Calculated properties

According to r2SCAN, the scandium copper indium oxide ScCu2InO4 (C2/m, no. 12) (+1.5% uniaxial strain along [001]) has an average electron effective mass of 0.54 mₑ.
According to PBE, orthorhombic tridymite (silica) (C2221, no. 20) (+3% uniaxial strain along [010]) has a hole effective mass (harmonic mean over directions) of 4.295 mₑ, a strain energy of 3.175 meV atom⁻¹ and a uniaxial stress σ (positive in tension) of 2.408 GPa.
At the PBEsol level, CaAl2ZrO6 (R32) (at 1.5 GPa) shows a V/N of 9.7 Å^3/atom.
At the PET-OMAD-S (machine-learned potential) level, the barium lanthanum tantalum oxide Ba2LaTaO6 (R-3, no. 148) shows a V/N of 16.1 Å^3/atom.
At the PET-OMAD-S (machine-learned potential) level, the molybdenum zirconium nitride MoZrN2 (P-6m2, no. 187) shows an elastic stiffness constant C44 of 132.0 GPa.
At the PBE level, A-type lanthanum oxide shows an elastic stiffness constant C33 of 129.6 GPa and an elastic stiffness constant C44 of 56.30 GPa.
According to SCAN, the Ti-Ta-Co compound TiTaCo6 (P4/mmm, no. 123) (+3% uniaxial strain along [100]) has a N(E) within ~0.2 eV of EF of 0.714 states/eV per atom, a strain energy of 8.850 meV atom⁻¹ and a uniaxial stress σ (positive in tension) of 8.323 GPa.
According to PBE, MgCuGe2O4 (Pm, no. 6) has a D_calc of 3.698 g/cm^3, an average nearest-neighbour interatomic distance of 1.912 Å, a cell length a of 5.606 Å, a b-axis lattice constant of 3.202 Å, a unit-cell edge length c of 7.790 Å and an angle β between the conventional lattice vectors a and c of 107.4 °.